We ran r²SCAN+rVV10 on the (010) surface of monoclinic AlCl₃ (C2/m) (outermost layer 2 Cl, subsurface Al) and found that its outward shift δz of outer Cl atoms with respect to mid-slab is 0.74 Å.

We ran r²SCAN on the (100) surface of orthorhombic In₅Sr₃ (Cmcm) (outermost layer In5Sr3, subsurface In5Sr3) and found that its outward shift δz of outer Sr atoms with respect to mid-slab is 0.03 Å.

When the (001) surface of orthorhombic Rh₆Mg₅Y (Cmmm) (outermost layer a half-occupied layer of YMg₂, subsurface 3 Rh) is calculated with r²SCAN, the outward shift δz of outer Y atoms with respect to mid-slab is -0.10 Å and the outward shift δz of outer Mg atoms with respect to mid-slab is -0.22 Å.

When the (101) surface of marcasite-type CrSb₂ (outermost layer Sb, subsurface Cr) is calculated with r²SCAN, the outward shift δz of outer Sb atoms with respect to mid-slab is -0.16 Å.

We ran r²SCAN+rVV10 on the (100) surface of tetragonal BiSnZr (P4/nmm) (outermost layer a half-occupied layer of BiSnZr, subsurface BiSnZr) and found that its outward shift δz of outer Zr atoms with respect to mid-slab is -0.20 Å, its outward shift δz of outer Bi atoms with respect to mid-slab is -0.07 Å and its outward shift δz of outer Sn atoms with respect to mid-slab is 0.21 Å.

We ran r²SCAN on the (102) surface of orthorhombic ErAsTe (Pnma) (outermost layer As, subsurface Te, Te, As and Er) and found that its outward shift δz of outer As atoms with respect to mid-slab is 0.08 Å.

We ran r²SCAN on the (100) surface of tetragonal V₅Si₃ (outermost layer V, subsurface Si) and found that its outward shift δz of outer V atoms with respect to mid-slab is -0.28 Å.

We ran r²SCAN on the (100) surface of tetragonal AgKF₄ (I4/mcm) (outermost layer 2 F, subsurface KAg) and found that its outward shift δz of outer F atoms with respect to mid-slab is -0.10 Å.

When the (112̄0) surface of alpha-Al₄SiC₄ (outermost layer Al₄SiC₄, subsurface Al₄SiC₄) is calculated with r²SCAN, the outward shift δz of outer Si atoms with respect to mid-slab is -0.37 Å.

When the (310) surface of β-Zr (Im-3m) (ending in Zr over Zr) is calculated with r²SCAN, the outward shift δz of outer Zr atoms with respect to mid-slab is -0.32 Å.

When the (111̄) surface of monoclinic Re₃Gd₂B₆ (C2/c) (outermost layer B, subsurface Gd) is calculated with r²SCAN, the outward shift δz of outer B atoms with respect to mid-slab is -0.20 Å.

We ran r²SCAN+rVV10 on the (201) surface of orthorhombic La₂Ba₂Se₅ (Cmce) (outermost layer La, subsurface BaSe₂) and found that its outward shift δz of outer La atoms with respect to mid-slab is -0.46 Å.

When the (11-2) surface of BaSi(PO4)2 (C2/m) (ending in O over O and 2 O) is calculated with r²SCAN, the outward shift δz of outer O atoms with respect to mid-slab is -0.09 Å.

When the (110) surface of C16H14CaN2O4 (C2/c) (ending in half a plane of H over H) is calculated with r²SCAN+rVV10, the outward shift δz of outer H atoms with respect to mid-slab is 0.01 Å.

We ran r²SCAN on the (31-1) surface of Ce2Mo2C3 (C2/m) (ending in Mo over Ce2C3) and found that its outward shift δz of outer Mo atoms with respect to mid-slab is -0.24 Å.

We ran r²SCAN on the (100) surface of orthorhombic RhSc₃C₄ (Immm) (outermost layer RhSc3C4, subsurface RhSc3C4) and found that its outward shift δz of outer Sc atoms with respect to mid-slab is -0.07 Å, its outward shift δz of outer Rh atoms with respect to mid-slab is -0.10 Å and its outward shift δz of outer C atoms with respect to mid-slab is -0.14 Å.

When the (110) surface of orthorhombic GeV₂O₄F₂ (Pnma) (outermost layer O, subsurface V) is calculated with r²SCAN+U, the outward shift δz of outer O atoms with respect to mid-slab is -0.16 Å.

When the (101) surface of tetragonal Bi₂ZnSr (I4/mmm) (outermost layer a half-occupied layer of Bi, subsurface Bi and Zn) is calculated with r²SCAN+rVV10, the outward shift δz of outer Bi atoms with respect to mid-slab is 0.03 Å.

When the (101̄1) surface of hexagonal Fe₄BaO₇ (P6₃/m) (outermost layer a half-occupied layer of O, subsurface Ba (out of BaO₂), 2 O (out of BaO₂), Fe, Fe, O, a half-occupied layer of O and Fe) is calculated with r²SCAN+U, the outward shift δz of outer O atoms with respect to mid-slab is 0.08 Å.

We ran r²SCAN on the (001) surface of monoclinic CuZr₄Si₄ (C2/m) (outermost layer a half-occupied layer of Cu, subsurface ZrSi) and found that its outward shift δz of outer Cu atoms with respect to mid-slab is -0.44 Å.

When the (100) surface of NaCl-type ZrAs (outermost layer ZrAs, subsurface ZrAs) is calculated with r²SCAN, the outward shift δz of outer Zr atoms with respect to mid-slab is -0.21 Å and the outward shift δz of outer As atoms with respect to mid-slab is 0.18 Å.

When the (010) surface of orthorhombic SnTi₃C (Cmcm) (outermost layer Sn, subsurface 2 Ti) is calculated with r²SCAN, the outward shift δz of outer Sn atoms with respect to mid-slab is 0.07 Å.

We ran r²SCAN on the (101̄0) surface of hexagonal SnCoZr (P6̄2m) (outermost layer a half-occupied layer of SnCoZr, subsurface Sn) and found that its outward shift δz of outer Co atoms with respect to mid-slab is -0.29 Å, its outward shift δz of outer Sn atoms with respect to mid-slab is 0.29 Å and its outward shift δz of outer Zr atoms with respect to mid-slab is -0.35 Å.

We ran r²SCAN on the (100) surface of monoclinic Rh₂CrTe₄ (C2/m) (outermost layer a half-occupied layer of Cr, subsurface 2 Te) and found that its outward shift δz of outer Cr atoms with respect to mid-slab is -0.22 Å.